Simulation summary

Compound	System	Theory	Remark	Result
Ir(PF3) adsorbed on Si-terminated IrSi(011) (axes b < a < c)	-	RPBE//rev-vdW-DF2	the same calculation in rev-vdW-DF2 missed its lab check	formation energy referenced to solid Ir and gas-phase HF, PH3 and H2 -1.65 eV
SiOH on the Mo/Si-terminated (110) surface of tetragonal MoSi2	-	RPBE//rev-vdW-DF2	the same calculation in rev-vdW-DF2 missed its lab check	ΔE_form with H2O, SiH4 and H2 gases as the energy reference -0.88 eV
CH3C/Ru(0001) adsorption system	-	RPBE//rev-vdW-DF2	the same calculation in rev-vdW-DF2 missed its lab check	ΔE_form (ref. CH4(g) and H2(g)) 1.51 eV
AlClI on Al/Co-terminated CoAl(110)	-	RPBE//rev-vdW-DF2	the same calculation in rev-vdW-DF2 missed its lab check; a bond is so stretched that an adsorbate may be little more than its pieces; some starts fell apart, so it may be short-lived	formation energy referenced to solid Al and gas-phase HCl, HI and H2 -3.76 eV
H adatom on Rh(111) precovered with 2.0 CH2CHCH2 per nm²	cell cross-section 1.01 nm^2	optB88-vdW//rev-vdW-DF2	the same calculation in rev-vdW-DF2 missed its lab check on clean surfaces	formation energy referenced to gas-phase H2 -0.45 eV; adsorption energy relative to that on the clean surface (positive = destabilized) 0.01 eV
substitutional N at the O site in a-InGaZnO with In:Ga:Zn = 2:2:1	O position with first-shell Ga at 1.83, 1.87 Å and In at 2.19 Å in the undefected host, E_F at the CB minimum, (1/2)N2 and (1/2)O2 as energy references	DD-PBE0	a learned potential made the glass; not checked against measurements, and a related check on crystals missed; a single hole may be bound too weakly; one site in one model	energy required to form the defect in charge state 0 5.08 eV
interstitial F in amorphous In-Ga oxide (In:Ga = 2:1)	at a site where it rests at charge -1 as a fluoride ion, with F bonded to Ga at 1.87 Å, In at 2.24 Å, Fermi level at the conduction band minimum, against ½F2	HSE06 (relaxed in HSE06)	a learned potential made the glass; not checked against measurements; one site in one model	energy required to form the defect in charge state -1 -2.84 eV
CNH2/Mo(111) adsorption system	-	RPBE//rev-vdW-DF2	the same calculation in rev-vdW-DF2 missed its lab check	ΔE_form with CH4, NH3 and H2 gases as the energy reference 1.35 eV
CH3C(CH)CH adsorbed on Al/Ni-terminated NiAl(110)	-	r2SCAN+rVV10//rev-vdW-DF2	the same calculation in rev-vdW-DF2 missed its lab check	ΔE_form (ref. CH4(g) and H2(g)) 4.42 eV
substitutional F at the O site in a-InGaZnO with In:Ga:Zn = 2:1:3	E_F at CBM, vs. ½F2 and ½O2, original O-site coordination: 1 Ga (1.89 Å) + 2 In (2.09, 2.19 Å)	DD-PBE0	a learned potential made the glass; not checked against measurements; one site in one model; may include the glass's own relaxation; includes a lasting rearrangement of the glass	energy required to form the defect in charge state +1 -1.54 eV
F_O defect in amorphous InGaZnO4 with a low mass density of 5.24 g cm⁻³	O site with bond lengths of 1.99, 2.00 Å (O–Zn) and 2.05, 2.16 Å (O–In) before defect formation, ε_F at the CBM, μ = ½E(F2) and ½E(O2)	hybrid DFT (HSE06)	a learned potential made the glass; not checked against measurements; one site in one model; the ion has left its site, so it's more like an interstitial near a neutral vacancy	energy required to form the defect in charge state -1 -0.09 eV
substitutional N at the O site in a-InGaZnO with In:Ga:Zn = 10:1:1	averaged over sites, E_F = CBM, ½N2 and ½O2 references	HISS	a learned potential made the glass; not checked against measurements, and a related check on crystals missed; a single hole may be bound too weakly	energy required to form the defect in charge state 0 4.74 eV
MoO2(HCl)(NH2)Cl adsorbed on Mo/N-terminated β-Mo2N(001)	-	optB88-vdW//rev-vdW-DF2	the same calculation in rev-vdW-DF2 missed its lab check; some starts fell apart, so it may be short-lived	formation energy referenced to solid Mo and gas-phase HCl, NH3, H2O and H2 -6.17 eV
Ti(CH3NCH2)(N(CH3)2)Cl2 adsorbed on Si-terminated C54-TiSi2(111)	-	rev-vdW-DF2	this method missed its lab check	formation energy referenced to solid Ti and gas-phase CH4, NH3, HCl and H2 -0.97 eV
an O vacancy near the interface of amorphous Al2O3 on amorphous SiO2	4.4 Å into the amorphous Al2O3 from interface 1, at a site bonded to 3 Al, Fermi level at the VBM of amorphous Al2O3, against O2 molecules	hybrid DFT (HSE06)	one site in one model; not checked against measurements	formation energy of the 0 charge state 5.90 eV; formation energy of the -1 charge state 11.35 eV; formation energy of the -2 charge state 16.56 eV
interstitial H near the a-HfO2/a-InGaZnO4 interface	on the a-InGaZnO4 side, 1.0 Å from interface 2, bonds: 1 O at charge +1, 1 Hf and 1 In at charge -1, Fermi level at the valence band maximum of a-InGaZnO4, chemical potential from H2 molecules	hybrid DFT (HSE06)	one site in one model; not checked against measurements	formation energy of the +1 charge state -3.69 eV